First-principles data

compound & symmetry & case & functional & remark & result \\
\hline
ordered W₀.₅Mo₀.₅TeSe & Pm & - & optB88-vdW & doubtful & average electron effective mass 0.55 m₀ \\
Si₃H & - & nanosheet, outermost H replaced by F & LDA & - & computed bandgap 0.7 eV \\
α-WO₃ (100) & P4/ncc & thickness t = 13.2 Å & PBEsol & - & VBM depth below vacuum 8.6 eV \\
ordered InGa₀.₅Al₀.₅O₃ & R3 & neutral indium-on-aluminum antisite, 40-atom supercell, referenced to the pure elements & PET-OMAD-S (machine-learned potential) & - & formation enthalpy 3.8 eV \\
ordered Hf₀.₅Zr₀.₅Se₂ (11-20) & R-3m & thickness t = 7.4 Å & PBEsol & doubtful & N(E) within ~0.2 eV of EF 0.259 states/eV per atom \\
Al₃PAs₂ (11-20) & P3m1 & thickness t = 8.0 Å & PBE+D3(BJ) & doubtful: it includes the strain energy of another functional's geometry & surface energy σ 1.0 J m-2 \\
Lu₃Pt₂NiBi₃ (010) & Imm2 & thickness t = 20.6 Å & PET-OMat-S+D3(BJ) (machine-learned potential) & - & surface energy σ 1.4 J m-2 \\
ordered YSc₀.₅Ga₀.₅N₂ & R-3m & substitutional aluminum on the yttrium site, substituted fraction x = 1/8 & r²SCAN & - & energy of substitution 1.6 eV \\
NbCr₃C₄ & C2/m & - & PET-OMat-S (machine-learned potential) & - & heat of formation 0.0 eV atom⁻¹ \\
face-centered cubic Ru & - & zinc substitutional, substituted fraction x = 1/27 & PBE & doubtful: it includes the strain energy of another functional's geometry & energy of substitution 0.0 eV \\
Na₃WN₃ & Cc & substitutional cadmium on the sodium site (site 4 of 6), substituted fraction x = 1/12 & optB88-vdW & - & computed largest Eg near the Fermi energy 1.387 eV; computed HOMO-LUMO energy gap ΔEHL 0.000 eV \\
AuCd (11-20) & R-3m & thickness t = 6.0 Å & PET-OMat-S (machine-learned potential) & - & surface energy σ 0.5 J m-2 \\
In₂AlSb₃ (11-20) & P3m1 & thickness t = 4.5 Å & PBE0@PBE & - & computed bandgap 2.4 eV \\
ordered GaP₀.₅As₀.₅ (11-20) & P3m1 & thickness t = 4.0 Å & PBEsol & - & conduction band minimum below the vacuum level 3.8 eV \\
ordered W₀.₇₅Mo₀.₂₅S₀.₂₅Se₁.₇₅ & P3m1 & neutral selenium-on-tungsten antisite (site 2 of 3), 36-atom simulation cell & LDA & - & net spin magnetic moment per cell 0.000 Bohr magnetons; largest single-site spin moment (m_max) 0.000 Bohr magnetons \\
Bi₃AsSb₄Se₆Te₆ & Pm & - & PBE+D3(BJ) & - & alloy formation enthalpy from the Cm parent compounds Bi₂Sb₂Se₃Te₃ and As₂Sb₂Se₃Te₃ 10.05 meV atom⁻¹ \\
BaNbSbO₆ & P312 & - & revPBE & - & average electron effective mass 0.67 m₀ \\
ordered Ba₀.₅Sr₀.₅NbO₃ & Cmmm & - & PBE & - & N(E) within ~0.4 eV of EF 0.241 states/eV per atom \\
ScGa₂Al₃N₆ (010) & C2/m & thickness t = 8.9 Å & RPBE & - & VBM depth below vacuum 4.7 eV \\
ordered Ga₀.₅Al₀.₅N (100) & Pmn2₁ & thickness t = 6.3 Å & PET-OMat-S (machine-learned potential) & - & surface energy σ 1.9 J m-2 \\
Ba₂TiTaO₆ & P4/mmm & - & r²SCAN & - & N(E) within ~0.4 eV of EF 0.231 states/eV per atom \\
Pt6SiGe2 & P-6 & - & r²SCAN & doubtful: the cell and its end members may not have kept one structure & alloy formation enthalpy from the P-62m parent compounds Pt₂Si and Pt₂Ge 4.106 meV atom⁻¹ \\
Ta2NbC3 & P-3m1 & - & PBE & without LO-TO splitting & highest Γ-point phonon frequency 650 1/cm \\
Zn4TeS2Se & Pm & - & LDA & - & computed bandgap 0.7 eV \\